DFT results

1. LaPdAuSn2 (0 1 0) in #11, film thickness 9.2 Å: PBEsol E_vac − E_F 4.15 eV